Compound; Symmetry; Case; Theory; Remark; Result
Ti3Au; P4/mmm; +2% biaxial strain in the (001) plane, other dimensions held; LDA+SOC; -; "average DOS within approximately ±0.2 eV of the Fermi level 1.093 states/eV per atom; average band velocity magnitude at E_F 1.907 10⁵ m/s"
ZnPtHfMg; F4̄3m; -0.75% biaxial strain parallel to (001); r²SCAN; without LO-TO splitting; highest optical phonon frequency at Γ 275 cm^-1
MnCs₂Cl₄Br₂; I4/mmm; -; r²SCAN; -; lowest zone-center optical phonon frequency (negative if imaginary) 45.38 cm^-1
Mo₅Ta₄; P3̄m1; -; AM05; -; formation energy from the elements -0.19 eV per atom
ZnHg₃PbS₅; R3m; -; HSE06; -; CBM effective mass 0.14 m0
SnCuScMg; F4̄3m; -; PBEsol; doubtful; "average DOS within approximately ±0.2 eV of the Fermi level 0.378 states/eV per atom; average band velocity magnitude at E_F 4.565 10⁵ m/s"
AlGa₃PAs₃; Amm2; -; HSE06; -; computed E_g (direct) 1.730 eV
ZrSnTaSe4Te2; Cm; -; PBEsol; -; atomic volume 26.4 A^3/atom